N dangling bond plus added H (two Si back-bonds) near the Si3N4/Al0.25Ga0.75N polar-face interfaces, amorphous Si3N4 on Al0.25Ga0.75N(0001) (metal polarity), interface 1, 2.8 Å into the Si3N4 by TASK (remark: one site in one model; shallow levels aren't counted; a lower structure may be missing; the carrier is trapped on other atoms nearby) => thermodynamically stable charge state for EF at the Al0.25Ga0.75N valence band maximum 1 e, equilibrium charge state with EF at the conduction band edge of Al0.25Ga0.75N 0.00 e
near-interface V_As in a pseudomorphic In0.5Ga0.5P/GaAs(001) heterostructure, interface 1, 4.9 Å into GaAs, 4×Ga coordination by r2SCAN (remark: one site in one model; one charge is only metastable; the same calculation in HSE06 missed its lab check) => Et − Ev (+3/+2), GaAs -0.17 eV, Et − Ev (+3/+1), GaAs -0.30 eV, Et − Ev (+2/+1), GaAs -0.43 eV
gas-phase abstraction by NH2 from Cu(N,N'-dimethylacetamidinate), giving Cu(CH3NC(CH2)NCH3) + NH3, Me-amd: N,N'-dimethylacetamidinate by ωB97X-D3(BJ) => ΔS‡ (298 K, 1 bar, doublet path, vs. separated reactants) -186.5 J/(mol K), zero-point vibrational energy contribution to the enthalpy of activation from separated reactants along the doublet path 4.6 kJ/mol
gas-phase ligand exchange Ti(N(CH3)2)3Cp + AlCl3 → Ti(N(CH3)2)3Cl + AlCpCl2 by PBE0-D3(BJ)//ωB97X-D3(BJ) (remark: not checked against measurements) => enthalpy change from reactants to products at 298 K -11.2 kJ/mol
Al(CH3)2Cl adsorbed on (110)-oriented NiAl with Al/Ni termination after predeposition of 22.4 Ni atoms/nm², 0.94 nm² surface supercell by rev-vdW-DF2 (remark: the surface itself rearranges; the program warned about an electronic state; the layer rearranges into a higher form than its reference, and a lower one may exist) => shortest Al–Ni bond length between adsorbate and surface 2.37 angstrom, shortest C–Ni bond length between adsorbate and surface 1.97 angstrom, shortest Cl–Ni bond length between adsorbate and surface 2.21 angstrom, largest Al-C bond length inside the adsorbate 2.29 angstrom, Al–Cl bond length in the adsorbate 2.31 angstrom
reaction Pt(MeCp)(CH3)3(g) + 4 chd(g) → Pt(s) + MeCpH(g) + 4 C6H6(g) + 2 H2(g) + 3 CH4(g), MeCpH: 1-methylcyclopentadiene, chd: 1,3-cyclohexadiene by optB88-vdW//rev-vdW-DF2 (remark: this method missed its lab check, putting depositions too far uphill) => electronic energy change of the reaction, ΔE -4.20 eV, Gibbs free energy of reaction at 200 °C and 1 bar partial pressure of each gas -7.55 eV, Gibbs free energy of reaction at 300 °C and 1 bar partial pressure of each gas -8.13 eV, Gibbs free energy of reaction at 400 °C and 1 bar partial pressure of each gas -8.71 eV
diamond(100)-(2×1), with one H on each dimer atom, after replacing 11.9 H per nm² by Br, removal of one surface atom as CBr4(g), surface unit cell of 1.01 nm² by rev-vdW-DF2//r²SCAN+rVV10 (remark: not checked against measurements; a rebuilt layer, which a real surface needn't reach; an upper bound) => energy of removal at the most favourable site found, using surface ligands where any are needed 5.22 eV
the aqueous cleavage of the Si-O bond of Si(OH)3-OSiH3 (a cluster model of SiO2) by H3PO4, no further explicit waters, etchant at 1 mol/L, associative path by ωB97M-V/SMD//B3LYP-D4 (remark: this method missed its lab check) => overall free-energy barrier ΔG‡ (25 °C, largest climb from the reactants or any earlier minimum) 78.6 kJ/mol, log10(k_Eyring/s⁻¹) per bond at 25 °C with 1 mol/L etchant -1.0, common logarithm of the per-bond second-order rate constant k2 in L mol⁻¹ s⁻¹ (Eyring theory, 25 °C, infinite dilution) -1.0
tantalum nitride (P-6m2), La dissolved, rich limits from the elemental reference phases or the onset of spontaneous vacancy formation, neglecting secondary compound phases by RPBE on r²SCAN geometries (remark: the same calculation in r2SCAN missed its lab check; a structure wasn't relaxed in its final electronic state; may not be converged with the cell's size; this route is in doubt) => equilibrium activation energy Q for diffusion via Ta vacancies in the Ta-rich limit, measured from its lowest-energy site 5.27 eV, equilibrium Ea for Ta-vacancy-assisted diffusion from the ground-state site, N-rich 3.38 eV
layered hexagonal (held flat) AlN with C on 2.08% of the anion sites and O on 2.08% of the anion sites, no applied stress or strain, modeled with an Al48CN46O cell by LDA (remark: not checked against measurements) => a lattice parameter 3.275 angstrom, c-axis lattice constant 4.123 angstrom
amorphous Si42C10O64 cell representing H-free SiOC with 9 at.% C, reaction Si-C + HCl → Si-Cl + H-C of one molecule with one Si-C bond, one 1.88 Å bond chosen for a low-energy saddle point, first shell 2 O + 2 C around the attacked Si and 4 Si around the leaving C, whose remaining bonds make angles of 87°, 109° and 139° with that bond by r²SCAN on r²SCAN+rVV10 geometries (remark: barely checked against measurements; the glass is a bond-switching model; probably about 0.2 eV too low, to judge by coupled cluster on molecules) => saddle-point energy (isolated molecule + pristine glass taken as zero) 1.64 eV, E_act with respect to the molecule's most favorable state next to the bond 1.83 eV
Ge(111) with one Br on each top Ge atom, etch step (*Ge)2GeBr2 + HCl(g) → (*Ge)GeBr2Cl + *GeH (HCl breaking the Ge-Ge back bond; once the site has reacted with 1 Br2), surface unit cell of 1.25 nm² by r²SCAN+rVV10 (remark: this method missed its lab check on barriers; a barrierless path may exist; a higher saddle may lie on the way; an adsorbed atom starts beneath the surface; includes the strain of a crowded layer; other bonds change too; the path was followed in a higher electronic state; the saddle covers only a later part of the step) => forward activation energy, relative to the initial state (IS) 1.00 eV, ΔETS (relative to the separated reactants) -0.84 eV
solution equilibrium [Hf(C6H4O2)(OH)4]^2- + C6H6O2 <=> [Hf(C6H4O2)2(OH)2]^2- + 2 H2O with water as the solvent, ligand, in any protonation state: catecholate by PBE0-D3(BJ)/SMD//B3LYP-D4 with 12 explicit outer waters (remark: not checked against measurements, and ωB97M-V/SMD's mean absolute error on binding constants is 2.5 log units) => common logarithm of the reaction equilibrium constant at 25 °C 9.2
amorphous In-Ga-Zn oxide (In:Ga:Zn = 3:1:1), O atom (bonded to 4 In; 2.65 Å from the defect) at an O vacancy (charge 0; the missing O was bonded to 2 In and 2 Zn; nearest metals Zn at 1.5 Å, In at 1.9 Å, In at 2.3 Å, Zn at 2.3 Å and Zn at 3.5 Å) by r2SCAN (remark: such values missed their lab check; a learned potential made the glass; it may ionize in a larger cell) => ¹⁷O QCC (C_Q) 3.33 MHz, asymmetry parameter of the nuclear quadrupole interaction 0.68
(0001) face of wurtzite-structure ZnO after hydroxylation, carrying 5.6 OH bridges per nm², N atom (in C4H12GaN2; bonded to 2 C and Ga, and to Zn of the surface) of the adsorbed product of the step O-H* + Ga(NMe2)3 → O-Ga(NMe2)2* + HNMe2, adsorbate coverage of 0.92 per nm² by r²SCAN ΔSCF on r²SCAN+rVV10 geometries (remark: its lab check passed, but had no case like this; the slab has an unscreened polarization field; the slab's own field lowers the top's lines by roughly 0.2 eV against the substrate's; the product may have lower forms) => binding energy Eb of the nitrogen 1s level with respect to the vacuum level of the surface without adsorbates (calibrated to one measured line) 401.66 eV
bare Mo(110), band of the C-C stretch of CH bonded to two C and Mo (mixed with the bend of CH bonded to two C and Mo; bend of CH bonded to two C and two Mo; the 3rd highest in wavenumber of 3 such; one mode per cell) at the reacting site after the step aniline → NHPh* + H* (aniline dissociates at a bond to H), 1.1 nm² cell by r²SCAN+rVV10 (remark: the product may have lower forms) => average bond length for the stretching mode 1.442 angstrom, Cartesian harmonic force constant k coupling the two atoms along their bond 24.9 eV/Å², relative contribution of the named vibration to the band 36 %